{"compound": "C_i at the asymmetric 86° GB (8 -9 1 5)/(4 -3 -1 -15), hcp Ru", "system": "site ranked 17 of 84 by stability with a machine-learned interatomic potential (1 = most stable), 0.97 solute atoms/nm²", "method": "LAK + Landauer transport", "remark": "the same calculation in r2SCAN missed its lab check on pure metals' clean boundaries", "ΔRA relative to the clean boundary [fΩ m²]": -0.019, "areal resistance [fΩ m²]": 0.803, "average electron reflection coefficient, incident from the (8 -9 1 5) grain [%]": 53.9, "average electron reflection coefficient, incident from the (4 -3 -1 -15) grain [%]": 59.9, "Landauer conductance divided by cross-sectional area [×10¹⁵ S/m²]": 0.7086}
{"compound": "interstitial H at an asymmetric Σ75 (3 -4 0)/(2 -11 10) GB in fcc Cu, 52.2°", "system": "site ranked 3 of 151 by stability with a machine-learned interatomic potential (1 = most stable), 1.04 solute atoms/nm²", "method": "PBEsol + Landauer transport", "remark": "the same calculation in r2SCAN missed its lab check on pure metals' clean boundaries; may depend on the cell's size; may not be converged", "ΔRA relative to the clean boundary [fΩ m²]": 0, "areal resistance [fΩ m²]": 0.195, "average reflection probability R [%]": 18.6, "Landauer conductance divided by cross-sectional area [×10¹⁵ S/m²]": 0.9518}
{"compound": "S-on-Al substitutional defect at a CsCl-type RuAl Σ5 (210)[001] symmetric tilt CSL boundary", "system": "segregant areal density 0.84 nm^-2", "method": "r2SCAN + Landauer transport", "remark": "this method missed its lab check on pure metals' clean boundaries; may not be converged", "ΔRA relative to the clean boundary [fΩ m²]": 0.25, "areal resistance [fΩ m²]": 2.06, "average reflection probability R [%]": 73.3, "Landauer conductance divided by cross-sectional area [×10¹⁵ S/m²]": 0.3565}
{"compound": "Al solute at the fcc Rh Σ7 (321)[-111] STGB", "system": "substitutional at Rh site, 3.7 solute atoms/nm²", "method": "r2SCAN + Landauer transport", "remark": "this method missed its lab check on pure metals' clean boundaries; the solute changed the boundary's structure; may not be converged", "ΔRA relative to the clean boundary [fΩ m²]": -0.008, "areal resistance [fΩ m²]": 0.495, "average reflection probability R [%]": 53.4, "Landauer conductance divided by cross-sectional area [×10¹⁵ S/m²]": 1.077}